Calculated properties

Within r2SCAN+D3(BJ), K2ClBr (R-3m) ((0001) in-plane biaxial strain of +1%, no out-of-plane cell relaxation) (remark: doubtful) is found to have a mh* (harmonic average over directions) of 1.814 m₀.
WMo3Te8 (P-6m2) ([1-100] axis strained uniaxially by +2%) was studied in r2SCAN+rVV10, where its mh* (harmonic average over directions) equals 1.340 m₀.
Mg2ZnHgSTe3 (Pmm2) (-1% biaxial strain in the (001) plane) was studied in LDA, where its mh* (harmonic average over directions) equals 0.510 m₀.
NaSnClBr2 (P4/mmm) was studied in LDA, where its mh* (harmonic average over directions) equals 0.052 m₀.
Li8BaSrB4O12 (Cmmm) was studied in GGA-PBE, where its mh* (harmonic average over directions) equals 2.371 m₀.
Sr3HfSn2O9 (Cmmm) was studied in r²SCAN (remark: doubtful), where its mh* (harmonic average over directions) equals 1.135 m₀.
Within revPBE, a 2D form of WMoSe4 (uniaxial ε = +1.5% along the shortest lattice translation) is found to have a mh* (harmonic average over directions) of 0.527 m₀.
CsAu (Pm-3m) ([111] axis strained uniaxially by -0.75%) was studied in LDA, where its mh* (harmonic average over directions) equals 0.096 m₀, its total energy per atom referenced to zero strain equals 0.230 meV atom⁻¹ and its σ (uniaxial, tension positive) equals -0.282 GPa.
In4TeSe2S (P3m1) was studied in r²SCAN, where its mh* (harmonic average over directions) equals 0.187 m₀.
PbGePAs (R3m) was studied in LDA (remark: doubtful: the gap is so narrow that the bands may be inverted), where its mh* (harmonic average over directions) equals 0.380 m₀.
KLiTaNbO6 (R3) was studied in PW91 (remark: doubtful), where its mh* (harmonic average over directions) equals 2.115 m₀.
KLaZr2O6 (I-42m) was studied in revTPSS, where its mh* (harmonic average over directions) equals 1.314 m₀.